Crystal; Space group; Case; Functional; Remark; Result
diamond (carbon); -; substitutional yttrium (YC), charge state -1; r²SCAN; -; distance of the yttrium atom from its nominal lattice position 0.00 Å
amorphous InGaZnO₄ cooled from the melt at 270 K/ps; -; "Ga atom (bonded to 4 O; 3.30 Å from the defect) at an O vacancy holding one H (charge +1; as H on metal; the missing O was bonded to 2 In and 2 Zn; nearest metals Zn at 2.0 Å, Zn at 2.0 Å, In at 2.1 Å, Zn at 3.2 Å and Ga at 3.3 Å)"; LAK on r²SCAN geometries; "such values missed their lab check; a learned potential made the glass; includes a lasting rearrangement of the glass"; NQCC C_Q for Ga-71 -14.3 MHz
gaseous Ni(CO)3(NMe3); -; name: tricarbonyl(trimethylamine)nickel; binary-encounter-Bethe (BEB) theory on Hartree-Fock orbitals with an ωB97M-V threshold; "not checked against measurements; its ionization threshold is unsure; Hartree-Fock's electronic state may differ from DFT's"; "total ionisation cross section σ_ion for 50 eV electrons 17.6 Å²; total ionisation cross section σ_ion for 70 eV electrons 19.9 Å²; total ionisation cross section σ_ion for 100 eV electrons 20.6 Å²; total ionisation cross section σ_ion for 200 eV electrons 17.9 Å²; total ionisation cross section σ_ion for 500 eV electrons 11.5 Å²; total ionisation cross section σ_ion for 1000 eV electrons 7.25 Å²"
a-SiO₂ with an OH site density of 4.1 sites/nm²; -; "reaction [C2H2N3]* + Ru(EtCp)2 → EtCp* + [C2H2N3]Ru(EtCp) (Ru(EtCp)2 = bis(ethylcyclopentadienyl)ruthenium) at a full inhibitor layer of 1,2,4-triazole (bound by triazole + OH* → C2H2N3* + H2O; 3.4 per nm²), slab cell with a surface area of 1.45 nm²"; HSE06-D3(BJ)//r²SCAN+rVV10; "not checked against measurements; one patch of a glass that a learned potential made; the by-product is still bonded; the slab has a lower form"; energy change on going from the separated reactants to an intermediate that retains the by-product 1.33 eV
gaseous SiF3Cl⁺; -; doublet, cation of: chlorotrifluorosilane; ωB97X-D3(BJ); -; "silicon–fluorine distance (centre to ligand) 1.539 Å; d(Si–Cl) 2.241 Å; smallest Cl–Si–F valence angle 97 °; largest Cl–Si–F bond angle 103 °; minimum bond angle θ(F–Si–F) 116 °; largest ∠F–Si–F 117 °"
Ru (0001), bare; -; "reaction Ru(tmm)(CO)3 → Ru(tmm)(CO)2* + CO* (Ru(tmm)(CO)3 = tricarbonyl(trimethylenemethane)ruthenium) at a full inhibitor layer of pyridine (bound by pyridine → pyridine*; 2.5 per nm²), lateral cell area 1.57 nm², under 10 Pa of gas"; transition-state theory on optB88-vdW//r²SCAN+rVV10; "not checked against measurements; from a constrained structure, not a true saddle; the inhibitors move aside, over an unknown barrier; the top may be a constrained point on the way into the layer; with estimated vibrations"; "base-10 logarithm of the per-site net rate in s⁻¹ at 150 °C, assuming no competing reactions -9.7; base-10 logarithm of the per-site net rate in s⁻¹ at 250 °C, assuming no competing reactions -8.2; base-10 logarithm of the per-site net rate in s⁻¹ at 350 °C, assuming no competing reactions -7.6"
reaction [In(H₂O)₆]³⁺ + NCS⁻ ⇌ [In(NCS)(H₂O)₅]²⁺ + H₂O in aqueous solution; -; ligand, in any protonation state: thiocyanate; ωB97M-V/SMD//B3LYP-D4 with 12 explicit outer waters plus a DLPNO-CCSD(T) correction found without them; "the same calculation in ωB97M-V/SMD missed its lab check; the method's mean absolute error on like measurements is 2.3 log units"; binding constant expressed as log10 K at 25 °C 3.5
hexane adsorbed on hydroxylated α-Al2O3(0001), with 15.3 bridging OH per nm²; -; molecular adsorption, coverage 0.73 nm⁻²; r²SCAN+rVV10; not checked against measurements; Ead (negative values indicate attraction to the surface) -0.61 eV
Be and Si co-doped wurtzite GaN (16.7% and 16.7% of cation sites, respectively); -; zero pressure, one Ga₃₂Be₈Si₈N₄₈ SQS; GGA-PBEsol; not checked against measurements; "a-axis lattice parameter 3.088 Å; c-axis length 5.022 Å"
zinc-blende SiGe; F4̄3m, No. 216; boron–vacancy complex (BSi–VGe), ordered compound, not a random alloy, M_tot(q = 0) = 1 μB, M_tot(q = -1) = 0 μB; r²SCAN; "the same atoms are lower as another defect; the spin is unsure; from an extrapolated curve; such values missed their lab check"; "lattice relaxation energy in charge state 0, starting from the relaxed structure of charge state -1 0.18 eV; Huang–Rhys factor in charge state 0, starting from the geometry of charge state -1 15"
Σ9 (114)[1-10] symmetric tilt grain boundary in rock-salt MgO; -; -; r²SCAN; -; "shortest distance between two magnesium atoms 2.78 Å; shortest Mg···O contact 1.86 Å; shortest distance between two oxygen atoms 2.82 Å"
a-In–Ga–Zn–O with cation ratio In:Ga:Zn = 2:1:1; -; "O atom (bonded to 1 In, 1 Ga and 1 Zn; 3.49 Å from the defect) at interstitial H (charge -1; as a hydroxyl; nearest metals Ga at 2.3 Å, Ga at 2.4 Å, Zn at 2.6 Å, Zn at 2.6 Å and Zn at 2.6 Å)"; LAK on r²SCAN geometries; "such values missed their lab check; a learned potential made the glass; it may ionize in a larger cell; metals trap two of the electrons, and in HSE06 such forms are almost never as stable as charge +1"; electric quadrupole coupling constant C_Q of the O-17 nucleus 4.18 MHz
β-phase Si₃N₄(0001) covered by 6.0 OH and 6.0 NH per nm²; -; "reaction O-[C3H9Si]* + MoO2Cl2 → O-MoOCl2(O[C3H9Si])* at a full inhibitor layer of (dimethylamino)trimethylsilane (bound by SiMe3(NMe2) + H* → SiC3H9* + C2H7N; 2.0 per nm²), less one molecule per cell,, lateral cell area 1.50 nm², under 10 Pa of gas"; transition-state theory on r²SCAN+rVV10; "not checked against measurements; an unconfirmed saddle; the slab has a lower form; with estimated vibrations"; "base-10 logarithm of the per-site net rate in s⁻¹ at 250 °C, assuming no competing reactions -16.5; base-10 logarithm of the per-site net rate in s⁻¹ at 400 °C, assuming no competing reactions -12.8; base-10 logarithm of the per-site net rate in s⁻¹ at 550 °C, assuming no competing reactions -10.6"
a-In–Ga–Zn–O with cation ratio In:Ga:Zn = 5:1:6; -; "O atom (bonded to 2 In and 2 Zn; 3.01 Å from the defect) at an O vacancy holding one H (charge -1; as H on metal; the missing O was bonded to 1 In and 3 Zn; nearest metals Zn at 1.6 Å, Zn at 1.8 Å, In at 2.0 Å, Zn at 2.2 Å and Zn at 3.1 Å)"; r²SCAN; "such values missed their lab check; a learned potential made the glass; it may ionize in a larger cell; metals trap two of the electrons, and in HSE06 such forms are almost never as stable as charge +1"; "electric quadrupole coupling constant C_Q of the O-17 nucleus 2.12 MHz; ηQ 0.41"
4H-silicon carbide; P6₃mc, No. 186; chlorine–oxygen complex (Cl_C–Oᵢ), 4H phase, q = +1, C lattice site with 4 C–Si distances of 1.89 Å; r²SCAN; -; "net Bader charge of one silicon atom located 3.3 Å from the centre of the defect 2.74 e; average Bader charge of 4 C atoms 3.5 Å from the defect center -2.73 e; net Bader charge of one carbon atom located 5.2 Å from the centre of the defect -2.73 e"
non-crystalline Ga-Zn oxide of metal composition Ga:Zn = 1:1; -; O atom (bonded to 4 Zn at 1.92 to 2.21 Å), defect-free, melt-quenched sample 2; LAK on r²SCAN geometries; "such values missed their lab check; a learned potential made the glass"; electric quadrupole coupling constant C_Q of the O-17 nucleus 3.19 MHz